DFT results

With PBE, we obtain for a neutral Ga interstitial in tetragonal Hf2Ga (I4/mcm, no. 140) (24-atom supercell, Hf-rich conditions) a ΔEf of 3.2 eV. With r2SCAN, we obtain for a neutral Ge monovacancy (next to 2 Ge and 2 Si) in monoclinic Sn2Ge3Si3 (Pm, no. 6) (32-atom supercell, elemental reference states) (remark: doubtful) a ΔEf of 1.4 eV. Calculations on a neutral Ni monovacancy in tetragonal MnFePtNi (P4mm, no. 99) (32-atom supercell, elemental reference states) with PET-OMat-S (machine-learned potential) yield a ΔEf of 1.6 eV. Calculations on neutral Si on the Ge site (next to 4 Ge) in rhombohedral Ge3Si7 (R3m, no. 160) (40-atom supercell, Si-rich conditions) with PBE (remark: doubtful: it includes the strain energy of another functional's geometry) yield a ΔEf of 0.0 eV. Calculations on neutral Se on the Mo site (next to 6 S) in trigonal WMo3S4Se4 (P3m1, no. 156) (36-atom supercell, elemental reference states) with PBE+D3(BJ) yield a ΔEf of 5.6 eV. Calculations on a neutral Te monovacancy (site 1 of 6) in a sheet of Bi3SbTe6 (20-atom supercell, elemental reference states) with optB88-vdW (remark: doubtful: it includes the strain energy of another functional's geometry) yield a ΔEf of 1.4 eV. With SevenNet-0 (machine-learned potential), we obtain for a neutral N monovacancy (next to 1 Ga and 3 In) in monoclinic In2GaAlN4 (P21, no. 4) (32-atom supercell, elemental reference states) a ΔEf of 1.6 eV. With SevenNet-l3i5 (machine-learned potential), we obtain for a neutral Li monovacancy in cubic LiPdGa2 (Fm-3m, no. 225) (32-atom supercell, elemental reference states) a ΔEf of 0.3 eV. With MACE-MPA-0 (machine-learned potential), we obtain for a neutral Pb monovacancy in rock-salt PbSe (32-atom supercell, Se-rich conditions) a ΔEf of 0.7 eV. Calculations on a neutral Te vacancy (site 1 of 4) in WTe2 (Pmn21) (24-atom cell, Te-rich) with rev-vdW-DF2 (remark: doubtful: it includes the strain energy of another functional's geometry) yield a ΔEf of 2.1 eV. With r2SCAN+rVV10, we obtain for a neutral Ga vacancy (site 1 of 2) in Sc3Ga2AlN6 (Cm) (36-atom cell, from the pure elements) (remark: doubtful: it includes the strain energy of another functional's geometry) a ΔEf of 7.0 eV. Calculations on a neutral Co monovacancy in tetragonal CoNiSi4 (P4/mmm, no. 123) (24-atom supercell, elemental reference states) with PBE (remark: doubtful: it includes the strain energy of another functional's geometry) yield a ΔEf of 2.7 eV.